- triclinic C18H22N8O2S2 in #2: HSE calculated lowest direct bandgap 4.29 eV, calculated band-gap energy (incl. SOC) 4.19 eV
- orthorhombic Pb2FeIrO8 in #65: HSE calculated lowest direct bandgap 1.44 eV
- triclinic VSiTe3 in #2: HSE calculated lowest direct bandgap 0.61 eV
- triclinic C20H14ClNO3 in #2: HSE calculated lowest direct bandgap 3.38 eV, calculated band-gap energy (incl. SOC) 3.39 eV
- trigonal CaMgSnCl6 in #163: HSE calculated lowest direct bandgap 4.45 eV, calculated band-gap energy (incl. SOC) 4.23 eV, calculated min. direct gap (incl. SOC) 4.26 eV
- Na2C6O6S2Cl4·2H2O in P21/c: HSE calculated lowest direct bandgap 4.05 eV, calculated band-gap energy (incl. SOC) 3.88 eV
- tetragonal Cs3PoF8 in #121: HSE calculated lowest direct bandgap 2.41 eV
- orthorhombic ZnNiPdO4 in #74: HSE calculated lowest direct bandgap 1.25 eV
- C9H10CuN6O in P-1: HSE calculated lowest direct bandgap 2.98 eV
- beta-zinc dichloride in #14: r2SCAN+rVV10 calculated lowest direct bandgap 4.60 eV
- K3HSe2O8 in C2/c: HSE calculated lowest direct bandgap 5.92 eV, calculated band-gap energy (incl. SOC) 5.92 eV
- InGeTe3 in R-3: GW (G0W0 from r2SCAN) calculated lowest direct bandgap 1.34 eV, QP weight at the VBM 0.76, quasiparticle residue at the bottom of the conduction band 0.78, calculated band-gap energy (incl. SOC) 1.06 eV, calculated min. direct gap (incl. SOC) 1.12 eV